non-crystalline In–Ga–Zn oxide with [In]:[Ga]:[Zn] = 3:2:1, O atom (bonded to 1 In, 1 Ga and 1 Zn at 1.82 to 2.03 Å), quenched sample no. 8, free of defects by LAK on r2SCAN geometries (remark: such values missed their lab check; a learned potential made the glass) → ¹⁷O QCC (C_Q) 3.84 MHz